DFT results

We ran HSE06 on r2SCAN geometries on an O atom (bonded to 2 In, 1 Ga and 1 Zn; 2.78 Å from the defect) at interstitial H (charge -1; as a hydroxyl; nearest metals Zn at 2.4 Å, Zn at 2.5 Å, Ga at 2.5 Å, Ga at 2.5 Å and In at 2.8 Å) in amorphous InGaZnO4 (a-InGaZnO4) (remark: such values missed their lab check; a learned potential made the glass; metals trap two of the electrons, and in HSE06 such forms are almost never as stable as charge +1; the sign means little, as η is near 1) and found that its C_Q (e²qQ/h) of ¹⁷O is 1.77 MHz.